Calculated properties

Within DFT (r2SCAN), MnPd6Cu2 (space group C2/m) is found to have a Mn-3d N(E_F) per eV per Mn atom of 0.11, a Pd-4d N(E_F) per eV per Pd atom of 0.67 and a Cu-3d N(E_F) per eV per Cu atom of 0.23.